compound	case	functional	remark	result
acid-mediated (H3O⁺) hydrolytic rupture of the Ge–O bond in the oxidized-SiGe model compound Ge(OH)3-OSiH3 in water	associative pathway, 3 additional explicit waters, etchant concentration 1 mol/L	DLPNO-CCSD(T)/CBS//B3LYP-D4 plus ωB97M-V/SMD solvation	this method missed its lab check; the change with temperature is unreliable; probably too high, as the hydronium must stay beside the bond	decadic logarithm of the Eyring–Polanyi rate per bond in s⁻¹ at 80 °C with etchant at 1 mol dm⁻³ 0.9; decadic logarithm of the Eyring–Polanyi rate per bond in s⁻¹ at 160 °C with etchant at 1 mol dm⁻³ 1.2
aqueous cleavage of the Si-O bond of Si(CH3)3-OSi(OH)3 (a cluster model of a silylated oxide or low-k film) by H3PO4	3 more waters included explicitly, 1 mol dm⁻³ etchant, proceeds directly with no adduct	ωB97M-V/C-PCM//B3LYP-D4	this method missed its lab check; the change with temperature is unreliable	decadic logarithm of the Eyring–Polanyi rate per bond in s⁻¹ at 80 °C with etchant at 1 mol dm⁻³ -4.8; decadic logarithm of the Eyring–Polanyi rate per bond in s⁻¹ at 160 °C with etchant at 1 mol dm⁻³ -3.4
aqueous-phase scission of the silicon–nitrogen bond in Si(CH3)(NH2)2-NHSiH3 (a molecular model for SiCN) by the F⁻ ion	associative pathway, 3 additional explicit waters, etchant concentration 1 mol/L	r²SCAN-D4/SMD//B3LYP-D4	this method missed its lab check; the change with temperature is unreliable; ωB97M-V's Si-N barriers are far below those from measured etch rates	decadic logarithm of the Eyring–Polanyi rate per bond in s⁻¹ at 80 °C with etchant at 1 mol dm⁻³ 0.0
the aqueous cleavage of the Si-N bond of Si(NH2)2(OH)-NH2 (a cluster model of silicon nitride) by OH⁻	3 further explicit waters, etchant at 1 mol/L, associative path	DLPNO-CCSD(T)/CBS//B3LYP-D4 plus ωB97M-V/SMD solvation	this method missed its lab check; the change with temperature is unreliable; ωB97M-V's Si-N barriers are far below those from measured etch rates	decadic logarithm of the Eyring–Polanyi rate per bond in s⁻¹ at 80 °C with etchant at 1 mol dm⁻³ 1.0